DFT results

| Crystal | Symmetry | System | Functional | Mean outward shift of the defect site's first shell of neighbours [Å] | Largest shift of a host atom [Å] |
|---|---|---|---|---|---|
| Pd2AuSi4 (palladium gold silicide) | R-3m | neutral Pd_Si (6-fold site), 28 atoms/cell | r²SCAN | 0.152 | 0.425 |
| Pb7SnSe3Te5 | P1 | neutral Se_Pb (site 5 of 7), 32 atoms/cell | GGA-PBEsol | 0.002 | 0.334 |
| Hf3FeCo2 | P-3m1 | neutral Fe-on-Hf antisite (next to 7 Co and 1 Fe), 36-atom cell | r²SCAN | -0.046 | 0.067 |
| V5Au intermetallic | Cmmm | neutral v_Au, 24 atoms/cell | r²SCAN | -0.075 | 0.209 |
| Cd6SSe2Te3 | Cm | neutral V_Cd (site 6 of 6), 36 atoms/cell | r²SCAN | -0.167 | 0.393 |
| Hf3Zr3ZnBi2 intermetallic | P31m | neutral Zn_Zr, 27 atoms/cell | r²SCAN | -0.008 | 0.166 |
| MnAt2 | C2/m | neutral Mn-on-At antisite, 36-atom cell | r2SCAN+rVV10 | 0.171 | 0.408 |
| ordered Mg0.25Cd0.25Zn0.5O | Pmm2 | neutral V_Mg, 32 atoms/cell | r²SCAN | 0.203 | 0.236 |